Crystal  Space group  System  Functional  Remark  Result
1T-zirconium(IV) telluride  -  +3% [11-20] uniaxial strain  r2SCAN+D3(BJ)  -  density of states within about 0.2 eV of the Fermi energy 0.191 states/eV per atom; average Fermi velocity 3.635 10⁵ m/s; E(ε) − E(0) 5.694 meV/atom; uniaxial tensile stress (negative in compression) 1.975 GPa
Al2GaNiRh2Ti3  Amm2, No. 38  -  HSE12s  -  density of states within about 0.2 eV of the Fermi energy 0.111 states/eV per atom
AlPt2Pd2  C2/m, No. 12  -  optB88-vdW  -  density of states within about 0.2 eV of the Fermi energy 0.787 states/eV per atom
Ag2LaMg  Fm-3m, No. 225  -  r2SCAN  -  density of states within about 0.2 eV of the Fermi energy 0.903 states/eV per atom; average Fermi velocity 4.201 10⁵ m/s; ħω_p (directional average) 4.877 eV; ⟨ρλ⟩ (orientational average) 9.502 10⁻¹⁶ Ω m²
IrNi2GaB  P4/mmm  -  PBEsol  -  density of states within about 0.2 eV of the Fermi energy 0.531 states/eV per atom; arithmetic mean of the Voigt and Reuss shear moduli 53.19 GPa; polycrystalline Young's modulus (Hill) 147.6 GPa; elastic stiffness c11 381.4 GPa; elastic stiffness c12 130.8 GPa; elastic stiffness c13 111.6 GPa
Y2ZrP3  I4/mmm  +1% biaxial strain in the (001) plane, other dimensions held  HSE06  -  density of states within about 0.2 eV of the Fermi energy 0.233 states/eV per atom; E(ε) − E(0) 3.578 meV/atom; average in-plane normal stress (+ tensile, − compressive) 2.701 GPa
Al4PdRu3  Pmmm, No. 47  -  TM  -  density of states within about 0.2 eV of the Fermi energy 0.505 states/eV per atom
Bi4GaIn3  P-43m, No. 215  -  r2SCAN  -  density of states within about 0.2 eV of the Fermi energy 0.090 states/eV per atom
Ru4Zn2SnGe  P4/mmm  -  r2SCAN  -  density of states within about 0.2 eV of the Fermi energy 0.958 states/eV per atom
PdMoTi2  Fm-3m, No. 225  -  HSE06  -  density of states within about 0.2 eV of the Fermi energy 0.368 states/eV per atom; average Fermi velocity 4.103 10⁵ m/s
P2O2S  P-3m1, No. 164  -  PBEsol  -  density of states within about 0.2 eV of the Fermi energy 0.190 states/eV per atom; elastic stiffness c11 41.11 GPa; elastic stiffness c12 31.72 GPa; elastic stiffness c13 4.95 GPa; elastic stiffness c33 108.4 GPa; elastic stiffness c44 19.00 GPa
BaAu2Ga2  I4/mmm  +1.5% uniaxial strain along [001]  vdW-DF-C09  -  density of states within about 0.2 eV of the Fermi energy 0.577 states/eV per atom
Nb2TeSe3  P3m1, No. 156  -  rVV10  -  density of states within about 0.2 eV of the Fermi energy 1.004 states/eV per atom; arithmetic mean of the Voigt and Reuss shear moduli 24.31 GPa; polycrystalline Young's modulus (Hill) 61.51 GPa; elastic stiffness c11 122.6 GPa; elastic stiffness c12 42.73 GPa; elastic stiffness c13 14.64 GPa
KRbAuBr3I  Pm  -  HSE06  -  density of states within about 0.2 eV of the Fermi energy 0.366 states/eV per atom; arithmetic mean of the Voigt and Reuss shear moduli 5.15 GPa; polycrystalline Young's modulus (Hill) 13.18 GPa; VRH Poisson's ratio 0.279; polycrystalline longitudinal sound velocity 2.008 km s⁻¹; v_t (polycrystal) 1.111 km s⁻¹
V3W5  Im-3m  +1.5% biaxial strain in the (110) plane  LDA  -  density of states within about 0.2 eV of the Fermi energy 0.563 states/eV per atom
Hf2SiO  P63/mmc  -  HSE12s+SOC  -  density of states within about 0.2 eV of the Fermi energy 0.255 states/eV per atom
SnAlV3Nb3  R3, No. 146  -  OFR2  -  density of states within about 0.2 eV of the Fermi energy 1.404 states/eV per atom
CuZnLa2  Amm2, No. 38  -  r2SCAN+D3(BJ)-ATM+SOC  -  density of states within about 0.2 eV of the Fermi energy 1.046 states/eV per atom; average Fermi velocity 2.350 10⁵ m/s
VPt2S6  C2/m  on the lattice of SnPt2S6  rVV10  -  density of states within about 0.2 eV of the Fermi energy 0.519 states/eV per atom; degree of spin polarisation around E_F 81.98 %; maximum site-projected spin moment 1.159 μB
ZnNiBaH6  P-6m2, No. 187  -  r2SCAN+rVV10  -  density of states within about 0.2 eV of the Fermi energy 0.098 states/eV per atom
alpha-elemental tin  Fd-3m, No. 227  biaxially strained by +2% in the (111) plane, cell otherwise fixed  mBEEF  -  density of states within about 0.2 eV of the Fermi energy 0.064 states/eV per atom; E(ε) − E(0) 6.647 meV/atom; average in-plane normal stress (+ tensile, − compressive) 1.528 GPa
AlMnW  I4mm, No. 107  -  TM  -  density of states within about 0.2 eV of the Fermi energy 0.448 states/eV per atom; average Fermi velocity 3.341 10⁵ m/s
1T-palladium diselenide  -  sheared by +2.25% between the [0001] and [1-100] axes  LDA  -  density of states within about 0.2 eV of the Fermi energy 0.413 states/eV per atom; average Fermi velocity 5.172 10⁵ m/s; E(ε) − E(0) 0.929 meV/atom; shearing stress 0.808 GPa
Ni2Nb2Y  I4/mmm, No. 139  -  r2SCAN+rVV10  -  density of states within about 0.2 eV of the Fermi energy 1.355 states/eV per atom
V3C2  R-3c, No. 167  -  HSE06  -  density of states within about 0.2 eV of the Fermi energy 0.454 states/eV per atom; arithmetic mean of the Voigt and Reuss shear moduli 131.8 GPa; polycrystalline Young's modulus (Hill) 344.0 GPa; elastic stiffness c11 460.0 GPa; elastic stiffness c12 236.2 GPa; elastic stiffness c13 184.8 GPa
InMg2  P-62m, No. 189  -  TPSS  doubtful  density of states within about 0.2 eV of the Fermi energy 0.342 states/eV per atom
fluorite-type cobalt disilicide  -  biaxially strained by -1% in the (111) plane  SCAN+rVV10  -  density of states within about 0.2 eV of the Fermi energy 0.320 states/eV per atom; average Fermi velocity 7.875 10⁵ m/s; E(ε) − E(0) 2.442 meV/atom; average in-plane normal stress (+ tensile, − compressive) -3.248 GPa
Al2At3  I41/amd, No. 141  -  vdW-DF-cx  doubtful: the k-mesh, or the interpolation on it, may be too coarse  density of states within about 0.2 eV of the Fermi energy 0.391 states/eV per atom
InRu3V2  P4/mmm, No. 123  -  OFR2  -  density of states within about 0.2 eV of the Fermi energy 1.019 states/eV per atom
Cu3AgLa2  Pmm2, No. 25  -  HSE06  -  density of states within about 0.2 eV of the Fermi energy 0.532 states/eV per atom
RuHf2Mg3  P4/mmm, No. 123  -  HSE06  -  density of states within about 0.2 eV of the Fermi energy 0.776 states/eV per atom
NbW  Cmmm  at 7.5 GPa  HSE06  -  density of states within about 0.2 eV of the Fermi energy 0.569 states/eV per atom; average Fermi velocity 8.099 10⁵ m/s